| compound | space group | system | functional | remark | result |
|---|---|---|---|---|---|
| BaCo12B6 | R-3m | compare: mixture | DFT (PBE) | - | volume per atom (PBE) 10.35 Å³ per atom; GGA-PBE formation energy E_form -0.239 eV per atom; highest PBE-calculated magnetic moment on any atom 0.91 μ_B |
| Ba3FeIrO7 | I4mm | - | r2SCAN meta-GGA | the magnetic order is undecided | net magnetic moment μ 0.00 Bohr magnetons per atom |
| Ti2RhIrSn2 | P21/m | no spin | r²SCAN+rVV10 | - | calculated bandgap 0.00 eV |
| Sc2Mn3Be | Pmma | - | r2SCAN meta-GGA | - | net magnetic moment μ 0.00 Bohr magnetons per atom |
| Ni2Mn5O12 | P-1 | - | DFT (PBE) | - | V/N 10.1 Å³ per atom |
| LiGdO2 | P21/c | - | r2SCAN meta-GGA | - | mass density 7.09 g/cm3; ΔE vs. competing phases -3 meV atom⁻¹; atomisation energy per atom 5.89 eV per atom |
| SrV2H6 | Fd-3m | - | r2SCAN meta-GGA | - | mass density 3.68 g/cm3; ΔE vs. competing phases 4 meV atom⁻¹; atomisation energy per atom 3.22 eV per atom |
| Ba2MnFeO6 | P-3m1 | - | r²SCAN+U | - | V/N 12.9 Å³ per atom |
| LiMgNi2H6 | Fm-3m | - | r2SCAN meta-GGA | - | net magnetic moment μ 0.00 Bohr magnetons per atom |
| Ba3AlP3 | Cmce | - | r²SCAN+rVV10 | - | mass density 4.17 g/cm3; ΔE vs. competing phases -35 meV atom⁻¹; atomisation energy per atom 4.26 eV per atom |
| GdIr4Si | Cmmm | - | r2SCAN meta-GGA | - | V/N 16.7 Å³ per atom |
| Cr2AlC MAX phase | - | - | r²SCAN+rVV10 | - | enthalpy of formation -0.14 eV per atom |